Crystal, Symmetry, System, Theory, Remark, Result
SiH3SiH2 on Co/Si-terminated CoSi(100) with 3.4 preadsorbed CO per nm², -, lateral cell area: 1.17 nm², optB88-vdW//rev-vdW-DF2, the same calculation in rev-vdW-DF2 missed its lab check on clean surfaces, formation energy (against SiH4(g) and H2(g)) -2.24 eV; change in adsorption energy from the clean surface (positive if weaker) -0.13 eV
uncovered (110) face of molybdenum, -, "C atom (bonded to 3 H and O; one of 3 alike) of intact adsorbed SiPh(OMe)3, adsorbate coverage of 0.65 per nm²", RPBE ΔSCF on r2SCAN+rVV10 geometries, "its lab check passed, but had no case like this", "core-level C 1s binding energy (from the Fermi level, calibrated to one measured line) 286.62 eV"
Ru(10-10) bearing 1.1 terrace Cl per nm², -, "etch step *RuCl3 + *Cl → RuCl4(g) (the Ru is an adatom, and takes Cl from the terrace), A = 0.92 nm² per surface cell", r2SCAN+rVV10, not checked against measurements; its electronic state is in doubt; r2SCAN+rVV10's magnetism here may be an artefact, reverse barrier (from the adsorbed products) 0.06 eV
gas-phase ligand exchange TiCpCl3 + Al(CH3)3 → Ti(CH3)Cl3 + Al(CH3)2Cp, -, -, PW6B95-D3(BJ)//ωB97X-D3(BJ), not checked against measurements, reaction enthalpy at 298 K 98.1 kJ/mol
H2 adsorbed on bare rutile SnO2(110), -, "coverage 0.78 per nm², intact", rev-vdW-DF2//r2SCAN+rVV10, "depends on the slab's thickness; at best metastable, as a reacted form is lower in r2SCAN+rVV10", adsorption energy (negative if bound) -0.17 eV
an O vacancy with added 2 F near the interface of amorphous HfO2 on amorphous InGa3Zn2O8, -, 0.7 Å into the amorphous InGa3Zn2O8 from interface 1, r2SCAN, one site in one model; a nearby site is lower; a lower state of another sort isn't counted; a lower structure may be missing; not checked against measurements, binding energy (positive if bound) relative to 2 separate atoms of interstitial F 5.4 Å into the amorphous InGa3Zn2O8 (Fermi level at the VBM of amorphous InGa3Zn2O8) 1.77 eV
bixbyite In2O3, -, "tin–zinc defect pair (Sn_In–Zn_In), charge +1, spin 1/2, on the In site with 6 O at a mean 2.19 Å and the In site with 6 O at a mean 2.19 Å, about C1 symmetry, nucleus: In with 6 O at 2.15 to 2.19 Å, 2.17 Å from the atom with the most spin", HSE06, "a lower, rearranged state exists", quadrupole coupling eQVzz/h of ¹¹⁵In -105 MHz; field-gradient asymmetry η 0.17; net spin on the atom (in its Voronoi cell) -0.009 electrons; net s spin on the atom (in its PAW sphere) -0.005 electrons; net p spin on the atom (in its PAW sphere) -0.007 electrons; net d spin on the atom (in its PAW sphere) -0.001 electrons
polar orthorhombic (Pca21) HfO2 with Al on 3.12% of the cation sites and P on 3.12% of the cation sites, -, "cell and ions relaxed to zero stress, single Hf30AlPO64 SQS cell", PBEsol, not checked against measurements; a more distorted form of the stress-free polar phase is lower, lattice constant a 5.240 Å; lattice constant b 5.010 Å; lattice constant c 5.040 Å
decomposition of Ti(CH3)Cl3* to Ti(CH3)Cl2* + Cl* over aluminum-terminated Al3Ti(110) with preadsorbed titanium (17.9 atoms/nm²), -, lateral cell area: 1.4 nm², rev-vdW-DF2, this method missed its lab check on clean surfaces' barriers; the surface itself rearranges; the program warned about an electronic state; the clean surface was searched harder than the layer, "energy of the transition state less that on the clean surface, both relative to the gas -4.58 eV"
"saddle-point configuration for an inward N hop at the (Al,Ni)-terminated NiAl(110) surface", -, "N loading 10.0 atoms/nm² (7 per cell), one atom—the most weakly bound—between its preferred sites ≤ 2.15 Å and 2.15–4.3 Å deep, rest of the layer on the surface", rev-vdW-DF2, "the layer reconstructs the surface, and other reconstructions may be lower", "largest displacement of a host atom (in the cell, from all its N atoms together) 1.89 Å; strain energy of the host lattice (in the cell, from all its N atoms together) 6.77 eV"
H/Si(100)-(2×1) at 1 ML coverage (one H on each dimerized Si), -, "gain peak (mostly the antisymmetric N-C stretch of CH2 bonded to C and N; the lower in wavenumber of 2 such) in the infrared difference spectrum (after less before, reacting groups only, field normal to the surface, 20 cm-1 line width) of the step Si-H* + Hf(NEt2)4 → Si-Hf(NEt2)3* + HNEt2, A_cell = 1.2 nm²", r2SCAN+rVV10, not checked against measurements; the product may have lower forms, "infrared intensity gained (per cell, as that of one line of the same height) 12 km/mol"
P21/c monoclinic phase of Hf0.5Zr0.5O2 with Be dopants at 3.12% of cation sites and charge-neutralizing O vacancies at 1.56% of sites, -, "0% biaxial strain relative to the polar phase's (001) plane, lowest-energy orientation for this phase, one Zr16Hf15BeO63 SQS cell", r2SCAN, not checked against measurements, energy relative to the polar Pca21 film -48.4 meV per formula unit
Cu, "Fm-3m, #225", "Mn-Ru complex formed by replacing two Cu atoms with one Mn and one Ru, 108-atom host supercell", RPBE on rescaled r2SCAN geometries, the same calculation in r2SCAN missed its lab check on indium's pairs in Cu and Ag, "binding energy (of the most stable configuration found, positive if they attract) 0.246 eV"
VSi2, "P6222, #180", "one He atom captured by the V monovacancy, He coordinated by 10 Si and 4 V, vacancy formation energy included, He referenced to He gas and removed V to elemental V", r2SCAN+rVV10 on rescaled r2SCAN geometries, not checked against measurements, solution energy (without zero-point energy) 4.80 eV; solution energy (with zero-point energy from r2SCAN) 4.91 eV
amorphous Ta2O5 with 4.7×10¹⁴ OH/cm², -, "reaction O-Hf(C5H5)(NMe2)2* + H2O → O-Hf(C5H5)(NMe2)(OH)* + HNMe2 (co-reactant's ligand exchange; following O-H* + HfCp(NMe2)3 → O-Hf(C5H5)(NMe2)2* + HNMe2; the grafted Hf is bonded to one O of the surface), lateral cell area of 1.27 nm²", RPBE//r2SCAN+rVV10, r2SCAN+rVV10 missed its lab check on barriers; a higher saddle may lie on the way; a lower path may exist; one patch of a glass that a learned potential made; other bonds change too; the barrier may be largely the molecule's release from another site; the starting surface has a lower form, reverse barrier (from the adsorbed products) 0.46 eV
the gas-phase dissociation WCp(CO) → W(CO) + Cp, -, -, CCSD(T)//ωB97X-D3(BJ), not checked against measurements; a ground state's spin is unsure, bond dissociation energy at 0 K 4.62 eV
Al(C2H5)2Cl + HCl → Al(C2H5)Cl2 + C2H6 (gas-phase protonolysis), -, -, transition-state theory with Eckart tunneling on CCSD(T)//ωB97X-D3(BJ), the same calculation in ωB97M-V missed its lab check on rates, "log10 of the rate constant in cm³ molecule⁻¹ s⁻¹ (100 °C, high-pressure limit) -14.6; log10 of the rate constant in cm³ molecule⁻¹ s⁻¹ (200 °C, high-pressure limit) -14.3; log10 of the rate constant in cm³ molecule⁻¹ s⁻¹ (300 °C, high-pressure limit) -14.1; log10 of the rate constant in cm³ molecule⁻¹ s⁻¹ (400 °C, high-pressure limit) -13.9"
bare GaN(10-10), -, "surface Ga atom (bonded to 3 N, and to N of the adsorbate; level with the adsorbate-free surface's top heavy atom) beside intact adsorbed SiH3(NiPr2), coverage 1.01 per nm²", r2SCAN ΔSCF on r2SCAN+rVV10 geometries, "its lab check passed, but had no case like this; its calibration, in a metal, may not carry over; at best metastable, as a reacted form is lower", "core-level Ga 2p3/2 binding energy (from the vacuum level of the adsorbate-free surface, calibrated to one measured line) 1121.97 eV"
"attack of aqueous F⁻, accompanied by NH4⁺, on SiGe (modeled by the SiH2(GeH3)-GeH3 cluster) with rupture of the Si–Ge bond", -, "microsolvated by 3 additional H2O, c(preassociated etchant) = 1 mol/L, associative path", LC-ωPBE-D3(BJ)/SMD//B3LYP-D4, this method missed its lab check, Gibbs energy of the product complex relative to the separated reactants (25 °C) -3.9 kJ/mol
TaC, "Fm-3m, #225", palladium interstitial, r2SCAN, not checked against measurements; it pushes an atom of C off its site, solution energy (against bulk Pd) 8.61 eV
ferroelectric o-phase (Pca21) HfO2 (001) layer between two grounded Ti-terminated TiN (111) contacts, -, "8 cation planes thick, rock-salt TiN strained to fit the film, abrupt single-domain model, polarization counted from cubic fluorite, polarized from bottom to top, with one O moved from the film's outermost layer into the electrode at the bottom interface, one per 79 Å², neutral cell, planes counted from the interface that the polarization points away from", r2SCAN+rVV10, not checked against measurements; an electrode reconstructed; the defect may be spread over several sites, density of states at the Fermi level in cation plane 7 0.019 per eV per cation; density of states at the Fermi level in cation plane 8 0.30 per eV per cation
BaF2(111) surface, -, "reaction Ba(NMe2)* + F* + HNMe2(g) → Ba(NMe2)2* + HF(g) at a top Ba atom (originally bonded to 7 F), A = 1.48 nm² per surface cell", rev-vdW-DF2//r2SCAN+rVV10, not checked against measurements, reaction energy of the ligand's uptake 2.16 eV
Re, "P63/mmc, #194", "unsupported (10-11) film with a thickness of 1.05 nm, made, 10-atomic-layer slab, Re-terminated on both sides with an unrelaxed first interlayer spacing of 0.35 Å", r2SCAN, this method missed its lab check on elements' work functions, work function 4.99 eV
hydroxylated α-cristobalite SiO2(101) with 4.9 single silanols per nm², -, "reaction O-Ni(iPr-amd)* + N2H4 → O-Ni(NHNH2)* + HiPr-amd (co-reactant's ligand exchange; following O-H* + Ni(iPr-amd)2 → O-Ni(iPr-amd)* + HiPr-amd; the grafted Ni is bonded to one O and one OH of the surface; iPr-amd = N,N'-diisopropylacetamidinato), lateral cell area of 1.63 nm²", ωB97M-V//r2SCAN+rVV10, "r2SCAN+rVV10 missed its lab check on barriers; a higher saddle may lie on the way; a spin crossing wasn't calculated; the path ends above the lowest product, and the step's own rise may be far lower; the reference surface isn't in its lowest form; the reference surface relaxed to a lower form; the surface rearranged as it relaxed", "overall barrier (largest rise from any state to a later one, desorption included) 2.79 eV"